| crystal | space group | system | functional | remark | result |
|---|---|---|---|---|---|
| hexagonal ScIrGa | P-62m | - | DFT (r2SCAN) | - | cell length a 6.935 Å; unit-cell parameter c 3.671 Å; volumetric mass density 9.998 g cm⁻³; mean nearest-neighbour (NN) spacing 2.653 Å; minimum atomic pair distance r_min 2.567 Å |
| tetragonal RbLi2F3 | I4/mmm | (100) facet, film 3.8 angstroms in thickness | hybrid DFT (HSE06) | - | calculated minimum direct energy gap 7.474 eV |
| AgZn2GaO4 | I-42m | (100) surface, 9.6 Å film | DFT-PBEsol | - | valence band maximum below the vacuum level 6.84 eV |
| rhombohedral ordered In0.25Al0.75P | R3m | neutral antisite indium on the phosphorus sublattice (In(P)) (site 1 of 4), 32-atom host supercell | hybrid DFT (HSE06) | doubtful | total magnetic moment per cell 0.500 μB; largest atomic spin magnetic moment 0.093 μB |
| tetragonal CdHg2S3 | I-4m2 | neutral sulfur self-interstitial (S(i)), 30-atom simulation cell, with respect to the elemental phases | BLYP | doubtful: it includes the strain energy of another functional's geometry | defect formation energy 1.85 eV |
| hexagonal K2HfH6 | P-62m | (10-10) facet, film 21.7 angstroms in thickness | revTPSS | doubtful: it includes the strain energy of another functional's geometry | surface formation energy 0.40 J/m^2 |
| CuGeAsS | R3m | (11-20) surface, 9.6 Å film | r2SCAN+SOC | - | valence band maximum below the vacuum level 5.01 eV |
| monoclinic Mg4Zr4Pd7Pt | Cm | - | DFT-PBEsol | - | E_f -0.69 eV/atom |